DFT results

According to rVV10, orthorhombic Al2B2N3As [Pmm2] has a volume per atom of 14.4 Å3/atom.